We ran hybrid DFT (HSE06) on Cl substituting for C paired with vanadium substituting for Si in 4H-silicon carbide (4H polytype, charge 0, spin 1, on the quasi-cubic site of C and the quasi-cubic site of Si, about Cs symmetry, nucleus: Si with 4 C at 1.84 to 1.90 Å, 3.17 Å from the atom with the most spin, mean of 2 alike) and found that its site spin magnetisation (Voronoi-cell integration) is 0.005 electrons, its site-projected net spin of s character (PAW sphere) is 0.001 electrons and its local p-channel spin population (PAW-sphere projection) is 0.002 electrons.

When the reaction CHC* → CH* + C* on Ru/Si-terminated CsCl-type RuSi(110) precovered with 14.4 Si per nm² (periodic surface cell of 0.97 square nanometres) is calculated with optB88-vdW//rev-vdW-DF2 (remark: not checked against measurements; an adsorbed state may be short-lived; the surface itself rearranges), the reaction energy relative to isolated adsorbed species, without coadsorbate interactions is -1.27 eV.